First-principles data

PET-OMat-S (machine-learned potential) gives MoGe [Cmcm] a mean atomic volume of 16 A^3/atom. r2SCAN predicts that HgZn2TeSe2 [Imm2] has a mean atomic volume of 27 A^3/atom.